When PdCr2Se4 (space group Fd-3m) is calculated with r²SCAN, the formation enthalpy is -0.64 eV atom⁻¹. We ran r2SCAN+U+rVV10 on Na2SrMnBr6 (space group R3) and found that its formation enthalpy is -1.78 eV atom⁻¹. When orthorhombic La4CoCu3 (space group Pmm2, No. 25) is calculated with r²SCAN, the formation enthalpy is -0.08 eV atom⁻¹. When tetragonal Ni2TeO6 (space group P42/mnm, No. 136) is calculated with r2SCAN+U, the formation enthalpy is -1.04 eV atom⁻¹. When Y3HfPd12 (space group P4/mmm) is calculated with r²SCAN, the formation enthalpy is -0.89 eV atom⁻¹. When orthorhombic MnPdCu2 (space group Pmmn, No. 59) is calculated with r²SCAN, the formation enthalpy is -0.19 eV atom⁻¹. We ran r2SCAN+rVV10 on monoclinic C2H4K2N8O2 (space group P21/c, No. 14) and found that its formation enthalpy is -0.47 eV atom⁻¹. When orthorhombic ErAl (space group Pbcm, No. 57) is calculated with r²SCAN, the formation enthalpy is -0.48 eV atom⁻¹. When monoclinic In(SO4)(OH) (space group C2/c, No. 15) is calculated with r²SCAN, the formation enthalpy is -1.55 eV atom⁻¹. We ran r²SCAN on Ta5NbW4 (space group P4/mmm) and found that its formation enthalpy is -0.08 eV atom⁻¹. We ran r²SCAN on tetragonal MnPd3Cu4 (space group I4/mmm, No. 139) and found that its formation enthalpy is -0.17 eV atom⁻¹. When trigonal CsSnAsBr6 (space group P312, No. 149) is calculated with r2SCAN+rVV10, the formation enthalpy is -0.89 eV atom⁻¹. We ran r2SCAN+U on YCrMoO6 (space group P-31c) and found that its formation enthalpy is -2.65 eV atom⁻¹. We ran r²SCAN on hexagonal Ba5Ga5Sb (space group P-6m2, No. 187) and found that its formation enthalpy is -0.70 eV atom⁻¹. We ran r2SCAN+rVV10 on orthorhombic SrSn2O3 (space group Pcca, No. 54) and found that its formation enthalpy is -2.00 eV atom⁻¹. We ran r²SCAN on monoclinic YCoIn (space group C2/m, No. 12) and found that its formation enthalpy is -0.33 eV atom⁻¹. When hexagonal Zr3RhAl3Ge2 (space group P-62m, No. 189) is calculated with r²SCAN, the formation enthalpy is -0.80 eV atom⁻¹. We ran r²SCAN on tetragonal NdIrP (space group I41md, No. 109) and found that its formation enthalpy is -1.29 eV atom⁻¹. When orthorhombic Mo2SBr2 (space group Cmcm, No. 63) is calculated with r2SCAN+rVV10, the formation enthalpy is -0.82 eV atom⁻¹. When monoclinic CsNp2O7 (space group P2/m, No. 10) is calculated with r²SCAN, the formation enthalpy is -2.70 eV atom⁻¹. When rhombohedral La2Ni12Cu5 (space group R-3m, No. 166) is calculated with r²SCAN, the formation enthalpy is -0.10 eV atom⁻¹. When orthorhombic La4GaAl3 (space group Pmm2, No. 25) is calculated with r²SCAN, the formation enthalpy is -0.48 eV atom⁻¹. When rhombohedral AgAu8Ga6 (space group R-3, No. 148) is calculated with r²SCAN, the formation enthalpy is -0.15 eV atom⁻¹. When tetragonal K2PtI2Br4 (space group I4/mmm, No. 139) is calculated with r2SCAN+rVV10, the formation enthalpy is -1.04 eV atom⁻¹.